Simulation summary

Task: estimate the r2SCAN+rVV10 result for the reaction O2 → O* + O* (dissociative adsorption) on clean Pt(111) (1.07 nm² cell).
Answer: TS bond length of the O–O bond that is cleaved 1.93 Å and lower bound on the imaginary frequency of the transition state 557 cm^-1